Calculated properties

FeB-type MnB (Pnma), +4.5% biaxial strain in the (001) plane; PBEsol; net magnetic moment 0.93 μB per atom [measured: unstrained MnB (Pnma): saturation moment per atom 0.96 μB]
HfO2 (P42/nmc), -1.6% biaxial strain in the (001) plane; PBEsol (remark: without LO-TO splitting); highest zone-center phonon frequency 708 cm⁻¹ [measured: unstrained HfO2 (monoclinic, P21/c): highest zone-centre phonon 774 cm⁻¹ (highest Raman-active mode, Raman spectroscopy)]